First-principles data

We ran HSE06 on a neutral vacant yttrium site (next to 3 S and 3 Se) in PtY8Se3S4 (space group R-3m) (vs. pure elements, 64 atoms/cell) (remark: doubtful: it includes the strain energy of another functional's geometry) and found that its defect formation energy is 1.15 eV.
We ran GW (G0W0 from r²SCAN) on a (10-10)-oriented slab of Na-Sr-Bi compound NaSrBi (approximately 7 Å thick, indexed in the unit cell of the ordered structure) and found that its calculated band gap is 0.92 eV.
We ran r2SCAN on neutral antisite yttrium on the palladium sublattice in yttrium palladium arsenide YPdAs2 (space group C2/m) (32-site supercell) and found that its mean outward shift of the defect site's first shell of neighbours is 0.100 Å and its largest shift of a host atom is 0.238 Å.
When Hf substituting for Y in a sheet of YI3 (1 in 8) is calculated with HSE06, the calculated widest gap near the Fermi level is 2.669 eV, the calculated gap between filled and empty levels is 1.250 eV, the net spin moment of the cell is 1 μB and the largest spin moment on one atom is 0.655 μB.